First-principles data

4H-SiC [P63mc], O on C's site next to interstitial F, in its lowest form at each charge | DD-r2SCAN (remark: not checked against measurements) | lowest principal value of the force dipole tensor at defect charge q = +1, Fermi level at the top of the valence band (positive when it dilates the crystal) 6.1 eV | intermediate principal value of the elastic dipole tensor (positive = expansive) for charge state +1, Fermi level at the VBM 9.8 eV | largest principal value of the elastic dipole tensor in charge state +1 with the Fermi level at the VBM (positive for lattice expansion) 25.4 eV
MgO, boron interstitial, in the lowest form on its migration path | GGA-PBEsol (remark: the supercell may bias an open shell's anisotropy; not checked against measurements) | lowest principal value of the force dipole tensor at defect charge q = -1, Fermi level at the top of the valence band (positive when it dilates the crystal) 24.2 eV | intermediate principal value of the elastic dipole tensor (positive = expansive) for charge state -1, Fermi level at the VBM 24.2 eV | largest principal value of the elastic dipole tensor in charge state -1 with the Fermi level at the VBM (positive for lattice expansion) 24.8 eV
C [#227], pair made of substitutional aluminum and substitutional boron, in its lowest form at each charge | r²SCAN | lowest principal value of the force dipole tensor at defect charge q = +1, Fermi level at the top of the valence band (positive when it dilates the crystal) 21.4 eV | intermediate principal value of the elastic dipole tensor (positive = expansive) for charge state +1, Fermi level at the VBM 31.0 eV | largest principal value of the elastic dipole tensor in charge state +1 with the Fermi level at the VBM (positive for lattice expansion) 38.6 eV
monoclinic HfO2 [#14], pair made of a fluorine dopant on an oxygen site and a tin dopant on a hafnium site, in its lowest form at each charge | DD-r2SCAN (remark: not checked against measurements) | lowest principal value of the force dipole tensor at defect charge q = -1, Fermi level at the top of the valence band (positive when it dilates the crystal) 13.7 eV | intermediate principal value of the elastic dipole tensor (positive = expansive) for charge state -1, Fermi level at the VBM 18.5 eV | largest principal value of the elastic dipole tensor in charge state -1 with the Fermi level at the VBM (positive for lattice expansion) 23.7 eV
wurtzite BeO [#186], pair made of a copper dopant on a beryllium site and a beryllium vacancy defect, in the lowest form on its migration path | r²SCAN (remark: a rival form or path lies close; the supercell may bias an open shell's anisotropy; not checked against measurements) | lowest principal value of the force dipole tensor at defect charge q = -2, Fermi level at the top of the valence band (positive when it dilates the crystal) 6.8 eV | intermediate principal value of the elastic dipole tensor (positive = expansive) for charge state -2, Fermi level at the VBM 22.6 eV | largest principal value of the elastic dipole tensor in charge state -2 with the Fermi level at the VBM (positive for lattice expansion) 24.7 eV
BN [F-43m], C on N's site, in its lowest form at each charge | DD-r2SCAN (remark: not checked against measurements) | lowest eigenvalue of the elastic dipole tensor in charge state 0 (positive for lattice expansion) 3.6 eV | intermediate eigenvalue of the elastic dipole tensor in charge state 0 (positive for lattice expansion) 6.9 eV | maximum eigenvalue of the elastic dipole tensor P_ij for q = 0 (positive = expansive) 6.9 eV
Cu, pair made of substitutional cobalt and a monovacancy, in the lowest form on its migration path | GGA-PBEsol (remark: a rival form or path lies close; this method missed its lab check) | lowest principal value of the force dipole tensor (positive when it dilates the crystal) -5.5 eV | intermediate principal elastic dipole component (sign convention: positive = expansive) -5.5 eV | largest principal value of the elastic dipole tensor (positive for lattice expansion) -5.3 eV
β-Si3N4, pair made of a boron dopant on a silicon site and a phosphorus dopant on a silicon site, in its lowest form at each charge | HSE (remark: the supercell may bias an open shell's anisotropy; not checked against measurements) | lowest principal value of the force dipole tensor at defect charge q = +1, Fermi level at the top of the valence band (positive when it dilates the crystal) -22.1 eV | intermediate principal value of the elastic dipole tensor (positive = expansive) for charge state +1, Fermi level at the VBM -13.5 eV | largest principal value of the elastic dipole tensor in charge state +1 with the Fermi level at the VBM (positive for lattice expansion) -12.3 eV
zinc-blende ZnS, pair made of a sulfur vacancy defect and a hydrogen interstitial, in its lowest form at each charge | r²SCAN (remark: not checked against measurements) | lowest principal value of the force dipole tensor at defect charge q = +1, Fermi level at the top of the valence band (positive when it dilates the crystal) -3.0 eV | intermediate principal value of the elastic dipole tensor (positive = expansive) for charge state +1, Fermi level at the VBM 2.6 eV | largest principal value of the elastic dipole tensor in charge state +1 with the Fermi level at the VBM (positive for lattice expansion) 3.4 eV
GaN, oxygen interstitial, in the lowest form on its migration path | HSE (remark: a rival form or path lies close; not checked against measurements) | lowest eigenvalue of the elastic dipole tensor in charge state 0 (positive for lattice expansion) 7.0 eV | intermediate eigenvalue of the elastic dipole tensor in charge state 0 (positive for lattice expansion) 12.5 eV | maximum eigenvalue of the elastic dipole tensor P_ij for q = 0 (positive = expansive) 19.2 eV
alpha-quartz GeO2, pair made of a fluorine dopant on an oxygen site and a hydrogen interstitial, in its lowest form at each charge | HSE (remark: the pair may not be bound; not checked against measurements) | lowest principal value of the force dipole tensor at defect charge q = +2, Fermi level at the top of the valence band (positive when it dilates the crystal) -4.9 eV | intermediate principal value of the elastic dipole tensor (positive = expansive) for charge state +2, Fermi level at the VBM -0.2 eV | largest principal value of the elastic dipole tensor in charge state +2 with the Fermi level at the VBM (positive for lattice expansion) 3.1 eV
Si, pair made of substitutional nitrogen and substitutional zinc, in its lowest form at each charge | r²SCAN | lowest principal value of the force dipole tensor at defect charge q = -1, Fermi level at the top of the valence band (positive when it dilates the crystal) -14.0 eV | intermediate principal value of the elastic dipole tensor (positive = expansive) for charge state -1, Fermi level at the VBM -14.0 eV | largest principal value of the elastic dipole tensor in charge state -1 with the Fermi level at the VBM (positive for lattice expansion) -7.7 eV
α-quartz SiO2 [P3221], B on Si's site next to C on O's site, in its lowest form at each charge | r²SCAN (remark: the supercell may bias an open shell's anisotropy; not checked against measurements) | lowest principal value of the force dipole tensor at defect charge q = -1, Fermi level at the top of the valence band (positive when it dilates the crystal) -3.0 eV | intermediate principal value of the elastic dipole tensor (positive = expansive) for charge state -1, Fermi level at the VBM -1.6 eV | largest principal value of the elastic dipole tensor in charge state -1 with the Fermi level at the VBM (positive for lattice expansion) 3.2 eV
InGaZnO4 [#10], vanadium dopant on a gallium site, with its cations ordered, in its lowest form at each charge | r²SCAN (remark: the supercell may bias an open shell's anisotropy; not checked against measurements) | lowest principal value of the force dipole tensor at defect charge q = +1, Fermi level at the top of the valence band (positive when it dilates the crystal) -0.6 eV | intermediate principal value of the elastic dipole tensor (positive = expansive) for charge state +1, Fermi level at the VBM 1.3 eV | largest principal value of the elastic dipole tensor in charge state +1 with the Fermi level at the VBM (positive for lattice expansion) 6.7 eV
sinoite (Si2N2O), chromium dopant on a silicon site, in its lowest form at each charge | DD-r2SCAN (remark: the supercell may bias an open shell's anisotropy; not checked against measurements) | lowest eigenvalue of the elastic dipole tensor in charge state 0 (positive for lattice expansion) 2.4 eV | intermediate eigenvalue of the elastic dipole tensor in charge state 0 (positive for lattice expansion) 5.0 eV | maximum eigenvalue of the elastic dipole tensor P_ij for q = 0 (positive = expansive) 7.8 eV
theta-Al2O3 [#12], magnesium dopant on an aluminum site, in its lowest form at each charge | HSE (remark: the supercell may bias an open shell's anisotropy; not checked against measurements) | lowest principal value of the force dipole tensor at defect charge q = +1, Fermi level at the top of the valence band (positive when it dilates the crystal) 4.8 eV | intermediate principal value of the elastic dipole tensor (positive = expansive) for charge state +1, Fermi level at the VBM 11.0 eV | largest principal value of the elastic dipole tensor in charge state +1 with the Fermi level at the VBM (positive for lattice expansion) 13.0 eV
CuAu-I ordered In0.5Ga0.5As, pair made of an indium vacancy defect and a hydrogen interstitial, an ordered alloy, in its lowest form at each charge | HSE (remark: not checked against measurements) | lowest eigenvalue of the elastic dipole tensor in charge state 0 (positive for lattice expansion) -21.1 eV | intermediate eigenvalue of the elastic dipole tensor in charge state 0 (positive for lattice expansion) -3.6 eV | maximum eigenvalue of the elastic dipole tensor P_ij for q = 0 (positive = expansive) -1.8 eV
beta-Ga2O3 [C2/m], Au on Ga's site, in its lowest form at each charge | HSE (remark: the supercell may bias an open shell's anisotropy; not checked against measurements) | lowest principal value of the force dipole tensor at defect charge q = +1, Fermi level at the top of the valence band (positive when it dilates the crystal) 3.7 eV | intermediate principal value of the elastic dipole tensor (positive = expansive) for charge state +1, Fermi level at the VBM 5.6 eV | largest principal value of the elastic dipole tensor in charge state +1 with the Fermi level at the VBM (positive for lattice expansion) 12.0 eV
hexagonal La2O3 [#164], cobalt dopant on a lanthanum site, in its lowest form at each charge | r²SCAN (remark: the supercell may bias an open shell's anisotropy; not checked against measurements) | lowest principal value of the force dipole tensor at defect charge q = -2, Fermi level at the top of the valence band (positive when it dilates the crystal) 0.0 eV | intermediate principal value of the elastic dipole tensor (positive = expansive) for charge state -2, Fermi level at the VBM 6.4 eV | largest principal value of the elastic dipole tensor in charge state -2 with the Fermi level at the VBM (positive for lattice expansion) 7.4 eV
bixbyite In2O3 [Ia-3], vacancy of O next to a vacancy of O, in its lowest form at each charge | DD-r2SCAN (remark: the pair may not be bound; not checked against measurements) | lowest principal value of the force dipole tensor at defect charge q = +4, Fermi level at the top of the valence band (positive when it dilates the crystal) 7.0 eV | intermediate principal value of the elastic dipole tensor (positive = expansive) for charge state +4, Fermi level at the VBM 11.7 eV | largest principal value of the elastic dipole tensor in charge state +4 with the Fermi level at the VBM (positive for lattice expansion) 15.5 eV
diamond-cubic Ge [Fd-3m], As on Ge's site next to interstitial O, in its lowest form at each charge | DD-r2SCAN | lowest principal value of the force dipole tensor at defect charge q = +1, Fermi level at the top of the valence band (positive when it dilates the crystal) 3.1 eV | intermediate principal value of the elastic dipole tensor (positive = expansive) for charge state +1, Fermi level at the VBM 3.7 eV | largest principal value of the elastic dipole tensor in charge state +1 with the Fermi level at the VBM (positive for lattice expansion) 14.9 eV
zinc-blende GaAs [F-43m], interstitial Cl, in the lowest form on its migration path | GGA-PBEsol (remark: a rival form or path lies close; the same calculation in r2SCAN missed its lab check) | lowest principal value of the force dipole tensor at defect charge q = +1, Fermi level at the top of the valence band (positive when it dilates the crystal) 6.4 eV | intermediate principal value of the elastic dipole tensor (positive = expansive) for charge state +1, Fermi level at the VBM 6.4 eV | largest principal value of the elastic dipole tensor in charge state +1 with the Fermi level at the VBM (positive for lattice expansion) 20.5 eV
Ru, pair made of substitutional platinum and a monovacancy, in the lowest form on its migration path | r²SCAN (remark: a rival form or path lies close; the same calculation in PBEsol missed its lab check) | lowest principal value of the force dipole tensor (positive when it dilates the crystal) -5.8 eV | intermediate principal elastic dipole component (sign convention: positive = expansive) -5.4 eV | largest principal value of the elastic dipole tensor (positive for lattice expansion) -4.8 eV
zinc-blende Si0.5Ge0.5, fluorine interstitial, an ordered alloy, in its lowest form at each charge | HSE (remark: not checked against measurements) | lowest principal value of the force dipole tensor at defect charge q = -1, Fermi level at the top of the valence band (positive when it dilates the crystal) 1.4 eV | intermediate principal value of the elastic dipole tensor (positive = expansive) for charge state -1, Fermi level at the VBM 4.1 eV | largest principal value of the elastic dipole tensor in charge state -1 with the Fermi level at the VBM (positive for lattice expansion) 4.1 eV
HfZrO4 [Pc], Al on Hf's site next to N on O's site, an ordered alloy, in its lowest form at each charge | DD-r2SCAN (remark: the supercell may bias an open shell's anisotropy; not checked against measurements) | lowest principal value of the force dipole tensor at defect charge q = +3, Fermi level at the top of the valence band (positive when it dilates the crystal) -1.4 eV | intermediate principal value of the elastic dipole tensor (positive = expansive) for charge state +3, Fermi level at the VBM 2.3 eV | largest principal value of the elastic dipole tensor in charge state +3 with the Fermi level at the VBM (positive for lattice expansion) 7.7 eV
C54 TiSi2, manganese dopant on a titanium site | RPBE (remark: not checked against measurements) | lowest principal value of the force dipole tensor (positive when it dilates the crystal) -7.9 eV | intermediate principal elastic dipole component (sign convention: positive = expansive) -7.8 eV | largest principal value of the elastic dipole tensor (positive for lattice expansion) -6.3 eV
baddeleyite (ZrO2), pair made of a carbon dopant on an oxygen site and an oxygen vacancy defect, in its lowest form at each charge | HSE (remark: not checked against measurements) | lowest principal value of the force dipole tensor at defect charge q = -2, Fermi level at the top of the valence band (positive when it dilates the crystal) 1.6 eV | intermediate principal value of the elastic dipole tensor (positive = expansive) for charge state -2, Fermi level at the VBM 4.6 eV | largest principal value of the elastic dipole tensor in charge state -2 with the Fermi level at the VBM (positive for lattice expansion) 14.4 eV
ZnO, pair made of a copper dopant on a zinc site and a zinc vacancy defect, in its lowest form at each charge | DD-r2SCAN (remark: not checked against measurements) | lowest principal value of the force dipole tensor at defect charge q = -2, Fermi level at the top of the valence band (positive when it dilates the crystal) -0.8 eV | intermediate principal value of the elastic dipole tensor (positive = expansive) for charge state -2, Fermi level at the VBM 1.7 eV | largest principal value of the elastic dipole tensor in charge state -2 with the Fermi level at the VBM (positive for lattice expansion) 2.2 eV
hafnon (HfSiO4), pair made of a hydrogen interstitial and a hydrogen interstitial, in its lowest form at each charge | DD-r2SCAN (remark: not checked against measurements) | lowest principal value of the force dipole tensor at defect charge q = -2, Fermi level at the top of the valence band (positive when it dilates the crystal) -2.0 eV | intermediate principal value of the elastic dipole tensor (positive = expansive) for charge state -2, Fermi level at the VBM 5.0 eV | largest principal value of the elastic dipole tensor in charge state -2 with the Fermi level at the VBM (positive for lattice expansion) 22.5 eV
rock-salt ZrN [#225], carbon interstitial, in the lowest form on its migration path | RPBE (remark: not checked against measurements) | lowest principal value of the force dipole tensor (positive when it dilates the crystal) 10.3 eV | intermediate principal elastic dipole component (sign convention: positive = expansive) 20.8 eV | largest principal value of the elastic dipole tensor (positive for lattice expansion) 20.8 eV
cubic Y2O3, silicon dopant on an yttrium site, in its lowest form at each charge | HSE (remark: not checked against measurements) | lowest principal value of the force dipole tensor at defect charge q = -1, Fermi level at the top of the valence band (positive when it dilates the crystal) -7.0 eV | intermediate principal value of the elastic dipole tensor (positive = expansive) for charge state -1, Fermi level at the VBM -3.8 eV | largest principal value of the elastic dipole tensor in charge state -1 with the Fermi level at the VBM (positive for lattice expansion) 10.4 eV
θ-CuAl2, zinc dopant on a copper site | GGA-PBEsol (remark: not checked against measurements) | lowest principal value of the force dipole tensor (positive when it dilates the crystal) 2.7 eV | intermediate principal elastic dipole component (sign convention: positive = expansive) 2.7 eV | largest principal value of the elastic dipole tensor (positive for lattice expansion) 3.0 eV